Calculated properties

With r2SCAN meta-GGA, we obtain for an O atom (bonded to 2 In, 1 Ga and 1 Zn; 3.45 Å from the defect) at interstitial H (charge +1; as a hydroxyl; nearest metals In at 2.7 Å, In at 2.7 Å, Ga at 2.9 Å, In at 3.6 Å and Ga at 4.0 Å) in amorphous InGaZnO4 of low density (5.53 g/cm³) (remark: not checked against measurements; a learned potential made the glass; without the cell's charged background, about 0.2 eV higher per unit of positive charge; with the core hole its sign may differ) an initial-state O 1s binding energy relative to the average for oxygen in the defect-free film of 0.37 eV and an initial-state oxygen 1s core-electron binding energy minus that of the same atom without the defect of 1.07 eV. Calculations on an O atom (bonded to 3 In; 3.41 Å from the defect) at an O vacancy (charge +2; the missing O was bonded to 3 In and 1 Ga; nearest metals Ga at 1.9 Å, In at 2.3 Å, In at 2.5 Å, In at 2.5 Å and In at 3.4 Å) in a-InGaO (In:Ga = 3:1) with r2SCAN meta-GGA (remark: not checked against measurements; a learned potential made the glass; includes a lasting rearrangement of the glass; without the cell's charged background, about 0.2 eV higher per unit of positive charge; with the core hole its sign may differ) yield an initial-state O 1s binding energy relative to the average for oxygen in the defect-free film of -0.01 eV and an initial-state oxygen 1s core-electron binding energy minus that of the same atom without the defect of 0.34 eV. With r2SCAN meta-GGA, we obtain for an O atom (neighbours Ga at 1.93 Å (which has 4 O), Ga at 2.02 Å (4 O), Zn at 2.07 Å (5 O), In at 2.30 Å (5 O); 2.9 Å from the defect) at an O vacancy (charge +2; the missing O was bonded to 2 Ga and 1 Zn; nearest metals Zn at 2.2 Å, Ga at 2.3 Å, Ga at 2.6 Å, Zn at 3.3 Å and Zn at 3.5 Å) in amorphous In-Ga-Zn oxide (In:Ga:Zn = 1:2:1) (remark: not checked against measurements; a learned potential made the glass; without the cell's charged background, about 0.2 eV higher per unit of positive charge; with the core hole its sign may differ) an initial-state O 1s binding energy relative to the average for oxygen in the defect-free film of 0.87 eV and an initial-state oxygen 1s core-electron binding energy minus that of the same atom without the defect of 1.08 eV. With r2SCAN meta-GGA, we obtain for an O atom (bonded to 2 In, 1 Ga and 1 Zn; 3.27 Å from the defect) at an O vacancy holding one H (charge +1; as H on metal; the missing O was bonded to 4 In; nearest metals In at 1.9 Å, In at 2.3 Å, In at 2.3 Å, In at 2.4 Å and In at 3.8 Å) in a-In–Ga–Zn–O with cation ratio In:Ga:Zn = 5:1:6 (remark: not checked against measurements; a learned potential made the glass; without the cell's charged background, about 0.2 eV higher per unit of positive charge; with the core hole its sign may differ) an initial-state O 1s binding energy relative to the average for oxygen in the defect-free film of 0.25 eV and an initial-state oxygen 1s core-electron binding energy minus that of the same atom without the defect of 0.05 eV. With r2SCAN meta-GGA, we obtain for an O atom (bonded to 1 In and 2 Ga; 2.86 Å from the defect) at interstitial H (charge +1; as a hydroxyl; nearest metals Ga at 2.3 Å, Ga at 2.5 Å, Ga at 2.5 Å, In at 2.6 Å and Zn at 3.0 Å) in a-In–Ga–Zn–O with cation ratio In:Ga:Zn = 2:2:1 (remark: not checked against measurements; a learned potential made the glass; without the cell's charged background, about 0.2 eV higher per unit of positive charge; with the core hole its sign may differ) an initial-state O 1s binding energy relative to the average for oxygen in the defect-free film of 0.11 eV and an initial-state oxygen 1s core-electron binding energy minus that of the same atom without the defect of 0.14 eV. Calculations on an O atom (bonded to 4 In; 3.01 Å from the defect) at interstitial H (charge +1; as a hydroxyl; nearest metals Zn at 2.3 Å, Zn at 2.6 Å, Zn at 2.7 Å, In at 2.8 Å and In at 2.8 Å) in a-In–Ga–Zn–O with cation ratio In:Ga:Zn = 4:2:3 with r2SCAN meta-GGA (remark: not checked against measurements; a learned potential made the glass; without the cell's charged background, about 0.2 eV higher per unit of positive charge; with the core hole its sign may differ) yield an initial-state O 1s binding energy relative to the average for oxygen in the defect-free film of 0.77 eV and an initial-state oxygen 1s core-electron binding energy minus that of the same atom without the defect of 0.05 eV. Calculations on an O atom (bonded to 2 In, 1 Ga and 1 Zn; 2.83 Å from the defect) at an O vacancy (charge 0; the missing O was bonded to 1 In, 1 Ga and 1 Zn; nearest metals Ga at 1.4 Å, In at 1.8 Å, Zn at 2.4 Å, Zn at 3.2 Å and Zn at 3.3 Å) in a-In–Ga–Zn–O with cation ratio In:Ga:Zn = 1:1:2 with r2SCAN meta-GGA (remark: not checked against measurements; a learned potential made the glass; with the core hole its sign may differ) yield an initial-state O 1s binding energy relative to the average for oxygen in the defect-free film of 0.16 eV and an initial-state oxygen 1s core-electron binding energy minus that of the same atom without the defect of -0.10 eV. Calculations on an O atom (bonded to 3 In and 1 Ga; 2.99 Å from the defect) at an O vacancy (charge +2; the missing O was bonded to 1 In and 2 Ga; nearest metals Ga at 1.8 Å, In at 2.3 Å, Ga at 2.7 Å, Ga at 2.8 Å and In at 3.2 Å) in a-InGaO (In:Ga = 1:1) with r2SCAN meta-GGA (remark: not checked against measurements; a learned potential made the glass; includes a lasting rearrangement of the glass; without the cell's charged background, about 0.2 eV higher per unit of positive charge; with the core hole its sign may differ) yield an initial-state O 1s binding energy relative to the average for oxygen in the defect-free film of 0.41 eV and an initial-state oxygen 1s core-electron binding energy minus that of the same atom without the defect of 0.01 eV.